Computed values

Ba4SbBiO (100) [I4mm], film thickness 10.4 Å by HSE → E_vac − E_CBM 1.74 eV
LiNbO3-type MgTiO3 [R3c], (11-20) surface, 10.1 Å film by HISS → E_vac − E_CBM 3.38 eV
Cs2PdH4 (100) [P42/mnm], film thickness 15.3 Å by WC → E_vac − E_CBM 0.98 eV
MgSiPAs [Cc], (010) surface, 12.4 Å film by DFT-LDA → E_vac − E_CBM 4.46 eV
ordered Cd0.5Hg0.5S0.5Se0.5 (100) [Pmn21], film thickness 8.5 Å by HISS → E_vac − E_CBM 4.24 eV
SrMg3SnN4 (010) [Cm], film thickness 5.2 Å by r²SCAN → E_vac − E_CBM 3.82 eV
ordered Ga0.6Al0.4P (100) [Imm2], film thickness 7.7 Å by HSE → E_vac − E_CBM 3.98 eV
CrCl3, 2D form by HSEsol → E_vac − E_CBM 4.33 eV
CsGeTaS5 (010) [P-1], film thickness 13.2 Å by HSE12 → E_vac − E_CBM 3.53 eV
Ga6P2As3Sb (010) [Cm], film thickness 17.9 Å by mBEEF → E_vac − E_CBM 3.95 eV
Ba2TiSe4 [I4/mmm], (100) surface, 7.4 Å film by r2SCAN+SOC (remark: doubtful: the cell's symmetry or starting geometry may have kept it from a lower structure) → E_vac − E_CBM 4.13 eV
InAl2P2As (10-10) [P63mc], film thickness 6.9 Å by GGA-PBEsol → E_vac − E_CBM 4.01 eV
ordered AlP0.2As0.2Sb0.6 (010) [Imm2], film thickness 8.4 Å by HSE → E_vac − E_CBM 4.04 eV
CeBr3 (10-10) [P63/m], film thickness 13.8 Å by HSE → E_vac − E_CBM 3.41 eV
Hf2ZrSnS8 [Pm], sheet, 2 layers by rev-vdW-DF2 → E_vac − E_CBM 5.92 eV
Si4CGe3 (100) [I-42m], film thickness 7.9 Å by r²SCAN → E_vac − E_CBM 4.88 eV
InSnI3 (110) [C2/m], film thickness 8.6 Å by HSE → E_vac − E_CBM 3.26 eV
Mo2Se3Te [C2/m], sheet, 2 layers by HISS+SOC → E_vac − E_CBM 3.55 eV
half-Heusler TiRhSb (110), film thickness 10.7 Å by HSE → E_vac − E_CBM 3.89 eV
Al2BP3 (100) [Imm2], film thickness 7.2 Å by HSE → E_vac − E_CBM 4.46 eV
ZnInGeAs3 (010) [Cm], film thickness 8.2 Å by SOGGA → E_vac − E_CBM 4.36 eV
BiInTe3 [P21/m], sheet, 2 layers by HISS → E_vac − E_CBM 4.50 eV
LaRhNP (100) [P4/nmm], film thickness 3.9 Å by mBEEF → E_vac − E_CBM 2.91 eV
ordered MoS0.5Se0.5Te, neutral V_{Se} in a sheet, cell size N_atoms = 36 by r2SCAN+D3(BJ) (remark: doubtful) → E_vac − E_CBM 4.39 eV
K2Li2SnTe4, (110)-oriented slab, ≈9-Å-thick layer with the outermost Te substituted by Se, indices in the ordered crystal's lattice basis by HSE → E_vac − E_CBM 3.67 eV
Pb2CdSeTe2 (110) [C2/m], film thickness 8.3 Å by r²SCAN → E_vac − E_CBM 3.44 eV
CaTiF6 (001) [Fm-3m], film thickness 8.2 Å by DFT-LDA → E_vac − E_CBM 4.67 eV
Ga2BN3 (100) [Imm2], film thickness 7.4 Å by HSE12s → E_vac − E_CBM 3.09 eV
Pt3Sn2SeS9 [Cm], 2D form, 1-layer-thick film by rev-vdW-DF2 (remark: doubtful) → E_vac − E_CBM 5.04 eV
Ba2Y2O5 (010) [C2/m], film thickness 6.4 Å by DFT-LDA → E_vac − E_CBM 0.82 eV
HfS (100) [I41md], film thickness 11.8 Å by BEEF-vdW → E_vac − E_CBM 4.29 eV
Pb2O3 (001) [P21/c], film thickness 10.8 Å by r²SCAN → E_vac − E_CBM 4.60 eV